Simulation summary

## NaBaZr2F11 (I41/a)
DFT (r2SCAN) results
in-plane (ab) hole effective mass: 23 m_0
c-axis hole mass m_h,c: 19 m_0